| crystal | space group | theory | net magnetic moment μ [μB/atom] |
|---|---|---|---|
| MgZr<sub>3</sub>Pd<sub>4</sub> | #139 | r²SCAN | 0.00 |
| Zr<sub>2</sub>VB<sub>6</sub> | #191 | r²SCAN | 0.00 |